Computed values

| formula | symmetry | case | functional | result |
|---|---|---|---|---|
| CsMn2P2 | I4/mmm | (101) surface, 7.4 Å film | DFT-LDA | mean density of states in a window of roughly ±0.2 eV centred on EF 0.563 states/eV per atom; DOS spin polarization near EF -52.99 %; maximum local spin moment 2.853 Bohr magnetons |
| MoSiC2 | P3m1 | (11-20) slab, 7.7 Å thin film | r2SCAN meta-GGA | surface formation energy 2.04 J m-2 |
| AlGa3As4 | Cm | (010) slab, 8.1 Å thin film | DFT (PBEsol) | EA 3.93 eV |
| PbSnSe2 | P4/mmm | - | r2SCAN+SOC | V/N 28.3 Å³ per atom |